Computed values

Task: estimate the rev-vdW-DF2 result for ordered SnSe$_{0.5}$S$_{0.5}$ (space group Pm) (1 + 1 superlattice).
Answer: electron effective mass m* 0.19 mₑ

Q: What does DFT-r2SCAN give for NiPtO4 (space group P-3m1) (2 + 2 superlattice)?
A: The electron effective mass m* is 1.29 mₑ.